Computed values

crystal; case; theory; remark; result
gaseous SiBrCl3; 10 Pa in 100 Pa of N2; unimolecular rate theory on CCSD(T)//PBE0-D3(BJ); the same calculation in ωB97M-V missed its lab check on main-group rates; "common logarithm of the upper bound to the total one-step unimolecular thermal decomposition rate in s⁻¹ at 100 °C -36.5; common logarithm of the upper bound to the total one-step unimolecular thermal decomposition rate in s⁻¹ at 200 °C -25.5; common logarithm of the upper bound to the total one-step unimolecular thermal decomposition rate in s⁻¹ at 300 °C -18.5; common logarithm of the upper bound to the total one-step unimolecular thermal decomposition rate in s⁻¹ at 400 °C -13.7"
gaseous CH3CH(CH3)NH2; 10 Pa in 100 Pa of N2; unimolecular rate theory on CCSD(T)//PBE0-D3(BJ); the same calculation in ωB97M-V missed its lab check on main-group rates; "common logarithm of the upper bound to the total one-step unimolecular thermal decomposition rate in s⁻¹ at 100 °C -27.2; common logarithm of the upper bound to the total one-step unimolecular thermal decomposition rate in s⁻¹ at 200 °C -18.3; common logarithm of the upper bound to the total one-step unimolecular thermal decomposition rate in s⁻¹ at 300 °C -11.9; common logarithm of the upper bound to the total one-step unimolecular thermal decomposition rate in s⁻¹ at 400 °C -7.3; temperature for an upper-limit total one-step unimolecular decomposition rate of 0.01 s⁻¹ 565 °C"
gaseous cyclo[C(CH2CH3)CH2CH2CH2CH]; 10 Pa in 100 Pa of N2; unimolecular rate theory on ωB97M(2)//PBE0-D3(BJ); "the same calculation in ωB97M-V missed its lab check on main-group rates; faster routes may be missing"; "common logarithm of the upper bound to the total one-step unimolecular thermal decomposition rate in s⁻¹ at 100 °C -22.3; common logarithm of the upper bound to the total one-step unimolecular thermal decomposition rate in s⁻¹ at 200 °C -14.9; common logarithm of the upper bound to the total one-step unimolecular thermal decomposition rate in s⁻¹ at 300 °C -9.9; common logarithm of the upper bound to the total one-step unimolecular thermal decomposition rate in s⁻¹ at 400 °C -5.9; temperature for an upper-limit total one-step unimolecular decomposition rate of 0.01 s⁻¹ 525 °C"
gaseous Al(N(CH3)2)2(hfac); 10 Pa in 100 Pa of N2, hfac: hexafluoroacetylacetonate; unimolecular rate theory on CCSD(T)//PBE0-D3(BJ); the same calculation in ωB97M-V missed its lab check on main-group rates; "common logarithm of the upper bound to the total one-step unimolecular thermal decomposition rate in s⁻¹ at 100 °C -18.6; common logarithm of the upper bound to the total one-step unimolecular thermal decomposition rate in s⁻¹ at 200 °C -11.8; common logarithm of the upper bound to the total one-step unimolecular thermal decomposition rate in s⁻¹ at 300 °C -6.7; common logarithm of the upper bound to the total one-step unimolecular thermal decomposition rate in s⁻¹ at 400 °C -2.9; temperature for an upper-limit total one-step unimolecular decomposition rate of 0.01 s⁻¹ 430 °C"
gaseous CHCCCH; 10 Pa in 100 Pa of N2; unimolecular rate theory on r2SCAN-D4//PBE0-D3(BJ); "the same calculation in ωB97M-V missed its lab check on main-group rates; faster routes may be missing"; "common logarithm of the upper bound to the total one-step unimolecular thermal decomposition rate in s⁻¹ at 100 °C -55.6; common logarithm of the upper bound to the total one-step unimolecular thermal decomposition rate in s⁻¹ at 200 °C -40.2; common logarithm of the upper bound to the total one-step unimolecular thermal decomposition rate in s⁻¹ at 300 °C -30.2; common logarithm of the upper bound to the total one-step unimolecular thermal decomposition rate in s⁻¹ at 400 °C -23.2"
gaseous TaI4; 10 Pa in 100 Pa of N2; unimolecular rate theory on ωB97M(2)//PBE0-D3(BJ); the same calculation in ωB97M-V missed its lab check on main-group rates; "common logarithm of the upper bound to the total one-step unimolecular thermal decomposition rate in s⁻¹ at 100 °C -25.9; common logarithm of the upper bound to the total one-step unimolecular thermal decomposition rate in s⁻¹ at 200 °C -17.2; common logarithm of the upper bound to the total one-step unimolecular thermal decomposition rate in s⁻¹ at 300 °C -11.8; common logarithm of the upper bound to the total one-step unimolecular thermal decomposition rate in s⁻¹ at 400 °C -8.1; temperature for an upper-limit total one-step unimolecular decomposition rate of 0.01 s⁻¹ 695 °C"
gaseous Mo(C6H6)2; 10 Pa in 100 Pa of N2; unimolecular rate theory on r2SCAN-D4//PBE0-D3(BJ); the same calculation in ωB97M-V missed its lab check on main-group rates; "common logarithm of the upper bound to the total one-step unimolecular thermal decomposition rate in s⁻¹ at 100 °C -29.2; common logarithm of the upper bound to the total one-step unimolecular thermal decomposition rate in s⁻¹ at 200 °C -19.0; common logarithm of the upper bound to the total one-step unimolecular thermal decomposition rate in s⁻¹ at 300 °C -12.4; common logarithm of the upper bound to the total one-step unimolecular thermal decomposition rate in s⁻¹ at 400 °C -7.8; temperature for an upper-limit total one-step unimolecular decomposition rate of 0.01 s⁻¹ 590 °C"
gaseous SiH3OC(CF3)(CHC(CF3)(O)); 10 Pa in 100 Pa of N2; unimolecular rate theory on CCSD(T)//PBE0-D3(BJ); "the same calculation in ωB97M-V missed its lab check on main-group rates; faster routes may be missing"; "common logarithm of the upper bound to the total one-step unimolecular thermal decomposition rate in s⁻¹ at 100 °C -8.1; common logarithm of the upper bound to the total one-step unimolecular thermal decomposition rate in s⁻¹ at 200 °C -3.1; common logarithm of the upper bound to the total one-step unimolecular thermal decomposition rate in s⁻¹ at 300 °C 0.2; common logarithm of the upper bound to the total one-step unimolecular thermal decomposition rate in s⁻¹ at 400 °C 2.5; temperature for an upper-limit total one-step unimolecular decomposition rate of 0.01 s⁻¹ 230 °C"